Simulation summary

PBEsol+D3 gives C<sub>18</sub>H<sub>12</sub>N<sub>4</sub> in P-1 (at 0.5 GPa) (remark: doubtful) a m<sub>h</sub>* (harmonic average over directions) of 0.709 m_e.
MACE-MPA-0 (machine-learned potential) predicts that Ti<sub>3</sub>MoNi<sub>4</sub> in R-3m has a heat of formation of -0.26 eV/atom.
DFT-HSE06 predicts that CoGa<sub>2</sub>SSe<sub>3</sub> in P1 (remark: not the ground state) has a theoretical band gap of 2.55 eV.
PBEsol+DMFT gives C15 TiCr<sub>2</sub> (-2.4% uniaxial strain along [111]) a theoretical band gap of 0.00 eV.
SevenNet-l3i5 (machine-learned potential) gives Nb<sub>3</sub>Co<sub>2</sub>NiSi<sub>3</sub> in P3m1 a heat of formation of -0.33 eV/atom.
rev-vdW-DF2 predicts that CrGaSe3 in P21/m (spins ferromagnetic) has a m<sub>e</sub>* of 0.52 m_e.
DFT-r2SCAN gives Ba<sub>2</sub>CaRuSe<sub>6</sub> in I4/m a heat of formation of -1.32 eV/atom.
DFT-PBEsol gives Co4Mn3Fe in Im-3m a min. optical phonon freq. at Γ (imag. as negative) of 180.1 1/cm.